According to PET-OMAD-S (machine-learned potential), trigonal CaMg2N2 (space group No. 164) has a mean lattice thermal conductivity at 300 K of 14.75 W/(m K), a lattice thermal conductivity across the c axis at 300 K of 15.78 W/(m K), a lattice thermal conductivity along the c axis at 300 K of 12.70 W/(m K) and a mean lattice thermal conductivity at 300 K with a single isotope of each element of 15.16 W/(m K).